zirconium chromium hydride (ZrCr2H4) [I41/a] / r2SCAN / enthalpy of formation -0.22 eV/atom
KCaP [P63/mmc] / r2SCAN / enthalpy of formation -0.86 eV/atom
LiGe2As3 [Imm2] / r2SCAN / enthalpy of formation -0.20 eV/atom
PbPtF8 [C2] / r²SCAN+rVV10 / enthalpy of formation -1.75 eV/atom
lithium terbium tungsten oxide (LiTbW2O8) [C2] / r2SCAN / enthalpy of formation -2.74 eV/atom
Ge2P2S6 [P3] / r²SCAN+D4 / enthalpy of formation -0.20 eV/atom
SrCaS4 [I422] / HSE06+D3 / enthalpy of formation -1.64 eV/atom
CaBiO2Cl [P21/m] / r2SCAN / enthalpy of formation -2.22 eV/atom